## Sc2Rh5B4 (space group Fmmm, #69)
DFT-r2SCAN results
real relative permittivity (n² − k²) at 633 nm: -0.70
imaginary part of the relative permittivity at 633 nm: 24